First-principles data

clean TiN(100), bis(ethylcyclopentadienyl)ruthenium adsorbed on a full inhibitor layer of 1,2,4-triazole (bound by triazole → C2H2N3* + ½ H2; 5.6 per nm²), less one molecule per cell,, lateral cell area: 1.78 nm² by r2SCAN+rVV10 => shortest distance from the molecule's H to an inhibitor's N 2.47 Å, height of the precursor's Ru above the undisturbed layer's top heavy atom 2.9 Å, net Bader charge of the adsorbed molecule 0.29 e